DFT results

Co5O4(AsO4)2 (P-1)
functional: r²SCAN+U
net spin moment: 0.00 μB/atom

Be2HBO3F2 (P1)
functional: HSE06 hybrid DFT
theoretical energy band gap: 8.00 eV

CsSrLuCl6 (P-31c)
functional: DFT (PBE)
net spin moment: 0.00 μB/atom

Li2Mg5B4N8 (C2)
functional: r2SCAN meta-GGA
formation energy per atom: -1.04 eV/atom

Cs2HgPdCl6 (Fm-3m)
functional: r²SCAN+rVV10
theoretical energy band gap: 0.00 eV

KMoF3 (I4/mcm)
functional: HSE06 hybrid DFT
theoretical Eg^dir: 2.44 eV

Sm3InC (Pm-3m)
functional: the free ion's multiplets
theoretical free-ion effective moment per f ion at room temperature: 1.6 μB

LaWN3 (Pnma)
functional: r2SCAN meta-GGA
formation energy per atom: -1.18 eV/atom

Li3Fe6O10 (P1)
functional: r²SCAN+U
crystal density: 4.58 g/cm^3
energy relative to the most stable decomposition products: 63 meV per atom

NbPdSi (Pnma)
functional: r2SCAN meta-GGA
compression modulus: 209 GPa

Pt3BrCl5 (C2)
functional: rev-vdW-DF2
formation energy per atom: -0.39 eV/atom

SrNiO2 (Cmcm)
functional: r²SCAN+rVV10
formation energy per atom: -2.09 eV/atom

ScCr2O3Cl3 (P21/m)
functional: r²SCAN+rVV10
remark: the magnetic order is undecided
net spin moment: 0.67 μB/atom

V11Rh5 (P-4m2)
functional: r2SCAN meta-GGA
formation energy per atom: -0.36 eV/atom

CsRb2YBr6 (C2/c)
functional: HSE06 hybrid DFT
theoretical energy band gap: 5.54 eV

ScCrC2 (Pmmn)
functional: r2SCAN meta-GGA
crystal density: 4.87 g/cm^3
energy relative to the most stable decomposition products: 18 meV per atom
atomisation energy per atom: 6.05 eV/atom
density of states at the Fermi level: 0.18 per eV per atom

BaMgTe2 (Pnma)
functional: DFT (PBE)
net spin moment: 0.00 μB/atom

Zn2Mo3O8 (R-3m)
functional: r²SCAN+U
formation energy per atom: -1.85 eV/atom

SrAu2O4 (I41/a)
functional: r2SCAN meta-GGA
net spin moment: 0.00 μB/atom

Ba2Mg4PtHg3 (P4mm)
functional: r2SCAN meta-GGA
theoretical energy band gap: 0.00 eV

K2BeP2 (Pnma)
functional: r²SCAN+rVV10
formation energy per atom: -0.55 eV/atom

La2Mn2O2S3 (I-4m2)
functional: r2SCAN meta-GGA
formation energy per atom: -2.40 eV/atom

Cr2VO6 (Fdd2)
functional: r²SCAN+U
max. atomic moment: 2.11 μB
μ0M: 0.67 T
Fermi-level spin polarization magnitude: 100 %
lowest energy among non-FM spin configurations, referenced to FM: 17 meV per magnetic atom

Ti2Be2CN2 (R-3m)
functional: r2SCAN meta-GGA
V/N: 8.4 Å^3/atom